GGA-PBE gives the (110) surface plane of cubic potassium metal (K) (space group #229) (11.2 Å thick layer) a mean nearest-neighbor separation of 4.539 Å, an extent of the slab's atomic coordinates along the surface normal of 7.441 Å and a minimum nearest-neighbour distance of 4.539 Å. GGA-PBEsol gives the (11-20) surface plane of rhombohedral NaSbSeTe (space group #160) (4.2 Å thick layer) a theoretical E$_{g}$ of 1.56 eV. rVV10 predicts that an atomically thin sheet of tetragonal lead monoxide (PbO) (space group #129) (layer count 2) has a cleavage energy of 0.46 J/m^2. PET-OMat-S (machine-learned potential) predicts that an atomically thin sheet of trigonal CrSeTe (space group #156) (layer number N = 1) (remark: doubtful: it includes the strain energy of another functional's geometry) has an E$_{form}$ of -0.33 eV atom⁻¹. PBEsol+D3 predicts that Na4Ag4SeSTe2 (space group I4mm) has an average volume per atom of 21.9 Å³ per atom. SCAN predicts that the (001) surface plane of α-cristobalite germania (space group #92) (9.1 Å thick layer) (remark: doubtful: it includes the strain energy of another functional's geometry) has a γ$_{surf}$ of 1.65 J/m^2. PET-OMAD-S+D3(BJ) (machine-learned potential) gives a C$_\text{As}$ center (next to 1 B) in rhombohedral AlBAs$_{2}$ (space group #160) (substituted fraction x = 1/14) a ΔE$_{sub}$ of -0.23 eV. r²SCAN predicts that La2Sn (space group P63/mmc) has an E$_{form}$ of -0.70 eV atom⁻¹. GGA-PBE gives a neutral Li interstitial in epsilon-FeSi (space group P213) (32-atom cell) a displacement d$_{max}$ of the most displaced host atom of 0.349 Å. GGA-PBE gives trigonal Na$_{4}$TeSeO$_{6}$ (space group #143) a theoretical E$_{g}$ of 3.53 eV. PET-OMAD-S (machine-learned potential) gives cubic Si$_{4}$GeC$_{3}$ (space group #215) a formation energy referenced to the F-43m phases of SiC and SiGe of 367.8 meV per atom. HSE predicts that a sheet of ThTe3 (space group P21/m) (2 layers) has a conduction band minimum below the vacuum level of 4.66 eV. PW91 gives orthorhombic Ta$_{3}$CN$_{2}$ (space group #38) (remark: doubtful: it includes the strain energy of another functional's geometry) an E$_{form}$ of -0.95 eV atom⁻¹. GGA-PBEsol gives cubic TiZrSr$_{2}$O$_{6}$ (space group #225) a one-third of the trace of the high-frequency dielectric tensor of 5.352, a long-wavelength index of refraction (isotropic average) of 2.313 and a double refraction (n$_{e}$ − n$_{o}$) of 0.000. r²SCAN gives the (111) surface plane of fluorite cadmium(II) fluoride (6.2 Å thick layer) a mean nearest-neighbor separation of 2.341 Å, an extent of the slab's atomic coordinates along the surface normal of 4.703 Å and a minimum nearest-neighbour distance of 2.340 Å. GGA-PBE gives the (10-10) surface plane of hexagonal MoNiP$_{2}$ (space group #194) (8.7 Å thick layer) an electron work function of 4.94 eV.